Compound, Case, Functional, Remark, Result
amorphous InGaZnO4 of low density (5.24 g/cm³), H that isn't a hydroxyl's at interstitial H (charge 0; with a neutral H atom or a hole on O), HSE06 on r²SCAN geometries, a learned potential made the glass; such forms are almost never the stable ones; some sites ionize in HSE06, ⟨a_iso(¹H)⟩ over 7 sites 1027 MHz; lowest isotropic hyperfine constant of ¹H across 7 sites 816 MHz; maximum isotropic ¹H hyperfine coupling constant over 7 sites 1258 MHz; 1σ width of the distribution of ¹H isotropic hyperfine couplings over 7 sites 170 MHz
amorphous In-Ga-Zn-O (In:Ga:Zn = 1:1:2), "H atom (neighbours Zn at 1.83 Å (which has 3 O), In at 1.88 Å (5 O); nearest O at 2.58 and 2.62 Å) at an O vacancy holding one H (charge 0; as H on metal; the missing O was bonded to 2 In and 2 Zn; nearest metals In at 1.9 Å, Zn at 2.0 Å, Zn at 2.2 Å, In at 2.7 Å and Zn at 3.5 Å)", HSE06 on r²SCAN geometries, not checked against measurements; a learned potential made the glass; this form is never the stable one in HSE06, one-third of the trace of the ¹H hyperfine tensor 53.6 MHz; ¹H hyperfine coupling tensor principal component (smallest in magnitude) 49.8 MHz; principal hyperfine parameter Aii of ¹H (second largest in magnitude) 50.9 MHz; largest-magnitude principal value of the ¹H hyperfine tensor 60.0 MHz